First-principles data

[r2SCAN+rVV10] MnFeNi6 [Cmmm] (remark: doubtful: it includes the strain energy of another functional's geometry): heat of formation = -0.19 eV per atom